crystal, space group, case, method, remark, ΔE_sub [eV]
ZrAu2, I4/mmm, "Cu substituting for Au, 1 in 18", PET-OMAD-S (machine-learned potential), -, 0.77
YAgAl, P31m, "Ni substituting for Ag (next to 6 Al and 3 Y), 1 in 9", HSE06, doubtful: it includes the strain energy of another functional's geometry, -0.75
AlB2-type B2Mo, -, "Mo-site Y, 1 in every 8 substituted", GGA-PBEsol, -, -1.28
Hf3Ti3C2N4, P3m1, "Zr substituting for Hf (site 3 of 3), 1 in 12", r²SCAN, -, 0.17
AlAs3Ga5Sb3, "Cm, No. 8", "As-site Se (site 3 of 3), 1 in every 9 substituted", GGA-PBEsol, -, 0.24
Al2Ga4P3Sb3, "P3m1, No. 156", "Ga-site Ge (site 2 of 4), 1 in every 12 substituted", GGA-PBEsol, doubtful, 0.88
Pb8STe7, "P-1, No. 2", "Pb-site In (site 2 of 4), 1 in every 16 substituted", BLYP, doubtful: it includes the strain energy of another functional's geometry, 0.60
MgPtSc, "P31m, No. 157", "Mg-site In, 1 in every 9 substituted", HSE06, -, -0.23
CNbSnV, "P-3m1, No. 164", "vanadium-site Mo, 1 in every 8 substituted", GGA-PBEsol, -, 0.66
GeHfPd, "P31m, No. 157", "Ge-site Sb (next to 6 Hf and 3 Pd), 1 in every 9 substituted", r²SCAN, -, 0.76
shandite-type Pb2Pd3Se2, -, "Pb-site Ge (6-fold site), 1 in every 8 substituted", r²SCAN, -, 1.00
O11SrTa4, "P6_322, No. 182", "Ta-site Nb (site 2 of 2), 1 in every 8 substituted", r²SCAN, -, 0.75
Ir3Nb, "Pm-3m, No. 221", "Nb-site Al, 1 in every 8 substituted", OFR2, doubtful, 0.68
Cl3GeK, "P2_1/m, No. 11", "Ge-site Sb, 1 in every 6 substituted", r²SCAN, -, 1.33
Hf2IrNZr, "Cmcm, No. 63", "Ir-site Sn, 1 in every 6 substituted", HSE06, -, 2.17
BaCu2O2, "I4_1/amd, No. 141", "Cu-site Co, 1 in every 12 substituted", mBEEF, doubtful: it includes the strain energy of another functional's geometry, 0.10
La2Ni4PtSb3, "C222, No. 21", "Sb-site Cd (5-fold site), 1 in every 9 substituted", r²SCAN+rVV10, -, 1.95
Si2Y, "P6/mmm, No. 191", "Si-site Pt, 1 in every 16 substituted", BEEF-vdW, -, -3.20
Mg2NiRhSb2, "C2/c, No. 15", "Sb-site Bi, 1 in every 8 substituted", r²SCAN+SOC, -, 0.76
AgBC4N4, "P-43m, No. 215", "Ag-site Ca, 1 in every 4 substituted", BEEF-vdW, -, -2.50
InSTe, "Cmcm, No. 63", "Te-site Sb, 1 in every 12 substituted", HSE06, -, 0.27
Sc3BSn, R-3m, "Sb substituting for Sn, 1 in 7", r²SCAN, -, -0.55
CdInSbSe, "R3m, No. 160", "Cd-site Al, 1 in every 7 substituted", HSE06, doubtful: it includes the strain energy of another functional's geometry, 0.88
Ba8Pd3Cu, R-3m, "In substituting for Pd, 1 in 6", GGA-PBEsol, -, 1.27